DFT results

formula  system  theory  remark  result
exit-channel complex of the gas-phase SiH2Cl2 + AlH3 → SiH3Cl + AlH2Cl ligand exchange  spin multiplicity 1  r²SCAN-D4//ωB97X-D3(BJ)  not checked against measurements  enthalpy at 298 K with respect to the infinitely separated reactants -108.2 kJ mol⁻¹
second intermediate in the aqueous cleavage of the Si-O bond of Si(OH)3-OSi(OH)3 (a cluster model of SiO2) by acetic acid  3 further explicit waters, etchant at 1 mol/L, associative path; at this point: adduct  ωB97M-V/SMD//B3LYP-D4  -  bond order (Wiberg) of the Si–O linkage to the departing fragment 0.39; IAO charge on the central Si atom 1.88 e; intrinsic atomic orbital (IAO) charge of the departing oxygen -0.85 e
In-Ga-Zn oxide (amorphous, 10:1:1 metal atomic ratio)  O atom (neighbours Zn at 1.98 Å (which has 5 O), In at 2.13 Å (6 O), In at 2.15 Å (6 O), In at 2.22 Å (7 O)), non-defective cell, melt-quench realization 3, spectrum broadened by 1 eV, photon energies calibrated using the experimental ZnO peak  r²SCAN with half a core hole  not checked against measurements; a learned potential made the glass  O K-edge XAS peak cross-section (1st of 2 peaks) 0.99 Mb; peak absorption cross section at the oxygen K edge (2nd peak out of 2) 0.88 Mb
the gas-phase ion-pair formation e⁻ + SnCl(OH) → Sn(OH)⁺ + Cl⁻ + e⁻  -  r²SCAN-D4//ωB97X-D3(BJ)  not checked against measurements  thermochemical threshold at 0 K 7.41 eV
gas-phase reaction CoCl2(tmeda) → CoCl2 + tmeda  tmeda: tetramethylethylenediamine  r²SCAN-D4//PBE0-D3(BJ)  not checked against measurements  bond dissociation enthalpy (BDE) at 298 K 209.6 kJ mol⁻¹
hydroxyl-terminated α-Al2O3(0001) at a bridging OH coverage of 15.3 nm⁻²  surface O atom (bonded to H and 2 Al, and to Ta of the adsorbate; donating 2 H bonds to O; level with the adsorbate-free surface's top heavy atom; O-Al 1.88 to 2.02 Å, O-adsorbate Ta 2.30 Å) beside the adsorbed product of the step O-H* + TaCl5 → O-TaCl4* + HCl, θ = 0.73 nm⁻²  HSE06 ΔSCF on r²SCAN+rVV10 geometries  its lab check passed, but had no case like this; the product may have lower forms  oxygen 1s ionisation energy referred to the adsorbate-free surface's vacuum level after calibration against a single measured line 535.95 eV; ΔE_B(O 1s) relative to the substrate line 1.80 eV
free-standing (111) slab of polar orthorhombic (Pca21) ZrO2 with 5 cation layers  1 adsorbed H2O per face in a 46 Å² cell, negative face given 1 H⁺ taken from the positive face, polar direction c  r²SCAN on r²SCAN+rVV10 geometries  not checked against measurements  surface energy σ (mean of both faces, relative to the crystal and free H2O at 0 K) 0.7 J m⁻²; energy above the monoclinic bulk (space group P21/c), with H2O referenced to the free molecule at 0 K 262.6 meV per cation; E(parent bulk) − E(monoclinic P21/c bulk) 50.0 meV per cation; total adsorption energy E_ads of H2O per cell, referenced to the clean film (negative = exothermic) -3.451 eV
In-Ga-Zn oxide (amorphous, 2:1:1 metal atomic ratio)  In atom (neighbours O at 2.04, 2.10, 2.11 and 2.18 Å; nearest metal Zn at 2.92 Å; 2.57 Å from the defect) at an O vacancy (charge +1; the missing O was bonded to 3 In and 1 Zn; nearest metals In at 2.1 Å, Zn at 2.2 Å, In at 2.2 Å, In at 2.6 Å and Ga at 3.3 Å)  HSE06 on r²SCAN geometries  a learned potential made the glass; it may ionize in a larger cell; this form is never the stable one in HSE06  s-projected atomic spin population (PAW sphere) 0.009 electrons; on-site p spin magnetisation within the PAW radius 0.002 electrons; l = 2 spin population in the atom's PAW augmentation sphere 0.000 electrons